ordered NbMo0.5W0.5Se4 (space group Pm) by HSE06+D3(BJ) → N(E) within ~0.4 eV of EF 0.301 states/eV per atom
Ga1 Ti2 (space group Cmcm) by optPBE-vdW → N(E) within ~0.4 eV of EF 1.095 states/eV per atom
C1 Cr1 Fe2 Ga1 (space group P4/mmm), neutral vacant C site, 30-atom cell by BEEF-vdW → N(E) within ~0.4 eV of EF 0.895 states/eV per atom, spin polarization near the Fermi level -31.26 %, total magnetic moment per cell 32.63 Bohr magnetons, largest atomic spin magnetic moment 2.201 Bohr magnetons
TiMo5Ir2 (space group P-4m2), neutral Ti vacancy, 32-atom cell by PBEsol → N(E) within ~0.4 eV of EF 0.963 states/eV per atom
skutterudite TbRu4P12 by PBEsol → N(E) within ~0.4 eV of EF 0.555 states/eV per atom, spin polarization near the Fermi level -70.43 %, largest atomic spin magnetic moment 5.794 Bohr magnetons
C7 Nb2 S1 Ta8 (space group Cc), far pair by HISS → N(E) within ~0.4 eV of EF 0.273 states/eV per atom
Al1 C1 Nb1 Zr1 (space group P63mc), Ta atom occupying a Nb lattice site, 1 in 8 by HSE06 → N(E) within ~0.4 eV of EF 0.263 states/eV per atom
Ge4 Pd1 Pt1 (space group R-3m), Ag atom occupying a Pt lattice site, 1 in 4 by vdW-DF-cx → N(E) within ~0.4 eV of EF 0.449 states/eV per atom
Cu5Sn (space group F-43m), neutral Cu vacancy (16-fold site), 24-atom cell by HSE12s → N(E) within ~0.4 eV of EF 0.333 states/eV per atom
Al5 Co4 Rh1 (space group P4/mmm), Ni atom occupying a Rh lattice site, 1 in 4 by PBEsol → N(E) within ~0.4 eV of EF 0.497 states/eV per atom, spin polarization near the Fermi level 2.91 %, total magnetic moment per cell 0.667 Bohr magnetons, largest atomic spin magnetic moment 0.159 Bohr magnetons
Hf3 Nb1 V8 (space group Cm), neutral vacant Hf site (next to 3 Hf, 1 Nb and 12 V), 36-atom cell by r²SCAN+rVV10+SOC → N(E) within ~0.4 eV of EF 1.395 states/eV per atom
Co1 Ir1 Ni2 Sc4 (space group R-3m) by PBEsol → N(E) within ~0.4 eV of EF 0.616 states/eV per atom